PBE run on Cd₂SnF₆ (I4/mmm), (100) face, 7.9 Å slab finished: ionization energy = 5.62 eV
HSE06@PBE run on K3P (P63/mmc), (0001) surface, 5.1 Å film finished: ionization energy = 2.49 eV
LDA run on wurtzite InAs (P63mc), (10-10) surface, 14.9 Å film finished: ionization energy = 4.93 eV; vs experiment: InAs (F-43m): ionisation energy 5.31 eV (photothreshold)
PBEsol run on Al₂SrSi₂, thin (11-20)-oriented layer, slab thickness of about 8 Å, surface indexed in the ordered cell finished: ionization energy = 3.67 eV